Task: estimate the r2SCAN+rVV10 result for a-Te₀.₄₅S₀.₃₅P₀.₁₅Ge₀.₀₅ (remark: a learned potential made the glass; the alloy has partly unmixed).
Answer: phonon heat capacity Cv(500 K) in the harmonic approximation 0.313 kJ/(kg K) and phonon heat capacity Cv(600 K) in the harmonic approximation 0.316 kJ/(kg K)

Task: estimate the r2SCAN+rVV10 result for a-Y₀.₇₆Zr₀.₁₇Si₀.₀₇Ox (remark: a learned potential made the glass).
Answer: phonon heat capacity Cv(500 K) in the harmonic approximation 0.533 kJ/(kg K) and phonon heat capacity Cv(600 K) in the harmonic approximation 0.549 kJ/(kg K)

Task: estimate the r2SCAN+rVV10 result for amorphous hafnium barium oxynitride (Hf₀.₇₃Ba₀.₂₇O₀.₇₀₉N₀.₆₈₁) (remark: a learned potential made the glass).
Answer: phonon heat capacity Cv(500 K) in the harmonic approximation 0.287 kJ/(kg K) and phonon heat capacity Cv(600 K) in the harmonic approximation 0.295 kJ/(kg K)

Task: estimate the r2SCAN+rVV10 result for a-Si₀.₆₁K₀.₃Na₀.₀₉Ox (remark: a learned potential made the glass).
Answer: phonon heat capacity Cv(500 K) in the harmonic approximation 0.927 kJ/(kg K) and phonon heat capacity Cv(600 K) in the harmonic approximation 0.976 kJ/(kg K)